DFT results

An In atom (bonded to 5 O at 2.06 to 2.30 Å) in amorphous InGaZnO4 (cooled at 3 K/ps) (defect-free, quenched sample 2) was studied in r2SCAN with semicore states (remark: such values missed their lab check, which had only other elements; a learned potential made the glass), where its C_Q(¹¹⁵In) equals -292 MHz. cleavage of the SeH–I bond in gas-phase SeHI was studied in B2GP-PLYP-D3(BJ)//ωB97X-D3(BJ) (remark: not checked against measurements), where its BDE at 0 K equals 1.67 eV. Within harmonic transition-state theory on optB88-vdW//rev-vdW-DF2, the reaction Ti(N(CH3)2)2Cl2* → Ti(N(CH3)2)2Cl* + Cl* on Al-terminated Al3Ti(110) (remark: the same calculation in rev-vdW-DF2 missed its lab check on barriers) is found to have a 200 °C forward rate constant, log10(k/s⁻¹) of 7.8, a 300 °C forward rate constant, log10(k/s⁻¹) of 8.8, a 400 °C forward rate constant, log10(k/s⁻¹) of 9.4, a log10 of the site-normalized backward rate constant in s⁻¹ at unit coverages, 300 °C of 8.1 and a log₁₀ of the surface reaction probability per collision from the gas phase at 300 °C of 0.0. A free-standing 3.05 nm thick (110) film of Pt (Fm-3m) (22 atomic layers, 300 K, current along [1-10]) was studied in PBEsol (remark: not checked against measurements), where its G_ball/W equals 75.0 G₀/nm, its conductance per unit cross-section in the ballistic limit equals 1.91 ×10¹⁵ S/m², its ratio of ballistic conductance per cross-sectional area to that of the bulk equals 0.892 and its CRTA conductivity divided by the bulk value at identical τ equals 0.764. gaseous CH2=CF⁺ (cation of: 1-fluorovinyl radical) was studied in ωB97M-V//ωB97X-D3(BJ), where its 2S+1 (ground state) equals 1. Within r2SCAN, an O atom (bonded to 3 Ga; 2.48 Å from the defect) at interstitial H (charge -1; as a hydroxyl; nearest metals Ga at 2.4 Å, Ga at 2.5 Å, Ga at 2.5 Å, Ga at 2.6 Å and Ga at 2.9 Å) in Ga₂O₃ (amorphous) (remark: not checked against measurements; a learned potential made the glass; metals trap two of the electrons, and in HSE06 such forms are almost never as stable as charge +1; without the cell's charged background, about 0.2 eV higher per unit of positive charge; with the core hole its sign may differ) is found to have a ΔE_B(O 1s, initial state) with respect to the pristine-film O average of -0.42 eV and an initial-state contribution to the O 1s binding energy shift, referenced to the same atom with no defect present of -0.14 eV. A C atom (bonded to 2 H and 2 C; one of 2 alike) of intact adsorbed BuNH2 on 2×1-reconstructed Si(100) slab with both atoms of every dimer singly Cl-terminated (θ = 0.85 nm⁻²) was studied in PBEsol ΔSCF on r2SCAN+rVV10 geometries, where its E_B(C 1s) (adsorbate-free surface E_vac = 0, calibrated to one experimental line) equals 290.81 eV. vapor-phase MgBr(OH) splitting into neutral MgBr and OH fragments was studied in B2GP-PLYP-D3(BJ)//ωB97X-D3(BJ) (remark: not checked against measurements), where its BDE at 0 K equals 4.56 eV. *CCCHCHCHO → *CCCHCCHO + *H over Cu(111) was studied in optB88-vdW//rev-vdW-DF2 (remark: not checked against measurements), where its ΔE of reaction with adsorbates at infinite separation equals 0.45 eV. *CH₂C(CH)C(CH₂)O → *CH₂C(C)C(CH₂)O + *H over Ru(101̄1) was studied in rev-vdW-DF2, where its transition-state C–H bond length for the bond being broken equals 1.52 Å, its magnitude of the TS imaginary frequency with the slab atoms held fixed equals 793 cm-1, its q_ads(TS), net Bader charge equals -1.12 e and its ZPE correction to the forward barrier equals -0.15 eV. the gas-phase dissociative electron attachment e⁻ + Sn(tBu)(NMe2) → Sn(NMe2)⁻ + tBu was studied in r2SCAN-D4//ωB97X-D3(BJ) (remark: not checked against measurements), where its 0 K thermochemical limit for the reaction equals 0.87 eV. An O atom (bonded to 2 In and 2 Zn at 1.96 to 2.18 Å) in amorphous In-Ga-Zn oxide (In:Ga:Zn = 2:1:3) (defect-free, quenched sample 2) was studied in LAK on r2SCAN geometries (remark: such values missed their lab check; a learned potential made the glass), where its ¹⁷O quadrupole coupling C_Q (eQV_zz/h) equals -2.99 MHz. electron-impact dissociative attachment of CF₃OH gas forming CF₂OH and F⁻ (parent molecule: trifluoromethanol) was studied in CCSD(T)//ωB97X-D3(BJ) (remark: not checked against measurements), where its 0 K thermochemical limit for the reaction equals 2.12 eV. A silicon-on-nitrogen substitution in GaN (charge 0, Cs but nearly C3v symmetry, local vibrational mode: the 2nd highest of 3, in a phonon gap) was studied in PBEsol at r2SCAN's lattice (remark: its lab check passed, but had no case like this), where its harmonic vibrational frequency equals 435 cm-1. Within HSE06 (relaxed in HSE06), a substitutional nitrogen impurity (N_O) in an amorphous oxide of In and Ga in the atomic ratio 2:1 (at the oxygen site bound to gallium at 1.92 and 1.93 Å and to indium at 2.12 and 2.17 Å prior to defect formation) (remark: a learned potential made the glass; not checked against measurements, and a related check on crystals missed; one site in one model) is found to have a ΔE_rxn of O vacancy filling (½N₂ reference, charge 0 → -1, E_F = E_C, negative when favored) of -0.19 eV and a ΔE_rxn of O vacancy filling (½N₂ reference, charge +2 → -1, E_F = E_C, negative when favored) of 0.23 eV. Within r2SCAN ΔSCF on r2SCAN+rVV10 geometries, a surface Co atom (bonded to 9 Co, and to Cl of the adsorbate; 0.1 Å above the adsorbate-free surface's top heavy atom; one of 3 alike) beside reacted SiHCl3 (split into Cl2Si (on Co), H (on Co) and Cl (on Co)) on bare Co(0001) surface (θ = 1.19 nm⁻²) (remark: its lab check passed, but had no case like this; its calibration, in a metal, may not carry over; other products may be lower; about the mean of a spin-split line) is found to have a Co 2p3/2 binding energy (referenced to the Fermi level, calibrated to one measured line) of 778.30 eV.